| formula | symmetry | case | method | remark | result |
|---|---|---|---|---|---|
| Sb$_2$RuFeO$_6$ | Cm, #8 | - | r2SCAN | - | smallest first-neighbour distance of ruthenium 2.022 Å; longest Ru bond length in the first coordination shell 2.094 Å |
| Hf₄NbWN₆ | Amm2, no. 38 | - | LAK | - | DOS within ~0.4 eV of E$_F$ 0.296 states/eV per atom |
| C$_2$H$_6$Cd | P2$_1$/c, #14 | - | HSE06+D3(BJ) | - | volume per atom 11 Å³ per atom |
| CrPt$_4$Zn | P4/mmm, #123 | - | PBEsol | not the ground state | volume per atom 14 Å³ per atom |
| Sr2Pd4As3Pb | P-4m2 | -2.25% biaxial strain in the (110) plane | r2SCAN | - | volume per atom 21 Å³ per atom |
| Ta$_3$Mo$_2$Rh | P4/mmm, #123 | - | r2SCAN | - | heat of formation -0.3 eV atom⁻¹ |
| Ag$_2$AlGaO$_4$ | R-3m, #166 | - | PBEsol | - | C$_{33}$ 467.3 GPa; C$_{44}$ 18.17 GPa; Poisson's ratio ν$_H$ in the Hill approximation 0.346 |
| Pb$_2$Si$_5$C$_5$Sn$_2$ | R3m, #160 | fixed Ge$_2$Si$_5$C$_5$Sn$_2$ cell | PBEsol | - | calculated band gap 0.0 eV |